Calculated properties

Calculations on ScHOSe [P21/m] with HSE06 yield a computed lowest direct bandgap of 2.965 eV.
With HSE06, we obtain for Rb2CaMgSb2 [P-4m2] (-1% uniaxial strain along [001]) a computed lowest direct bandgap of 1.836 eV, a strain energy per atom of 0.317 meV atom⁻¹ and a uniaxial stress (tension positive) of -0.262 GPa.
Calculations on HfBi12O20 [I23] with PBEsol yield a computed lowest direct bandgap of 2.610 eV.
Calculations on C6H16B2Cl4N2 [P-1] with HSE06+D3 yield a computed lowest direct bandgap of 7.531 eV.
With PBEsol, we obtain for Y2Si2O7 [Fd-3m] (+1% uniaxial strain along [110], other dimensions held) a computed lowest direct bandgap of 4.995 eV.
With r²SCAN, we obtain for ordered Cd0.2Mg0.8Se0.2Te0.8 [Imm2] a computed lowest direct bandgap of 2.339 eV.
With HSE06, we obtain for Sn3AsO4F3 [R3] a computed lowest direct bandgap of 4.722 eV.
Calculations on CoCs2SeSF [Cm] (+2% uniaxial deformation along [11-20], cell otherwise fixed) with HSE06 yield a computed lowest direct bandgap of 1.965 eV, a strain energy per atom of 2.617 meV atom⁻¹ and a uniaxial stress (tension positive) of 1.771 GPa.
Calculations on CuAl5Se6S2 [R3m] with BLYP yield a computed lowest direct bandgap of 1.108 eV.
Calculations on ordered Ba0.25Ca0.75S [Cmmm] with WC yield a computed lowest direct bandgap of 2.107 eV.
Calculations on Mg5HgSe4Te2 [P3m1] with TM yield a computed lowest direct bandgap of 0.832 eV.
Calculations on SrKP [P4/nmm] with r²SCAN yield a computed lowest direct bandgap of 1.629 eV.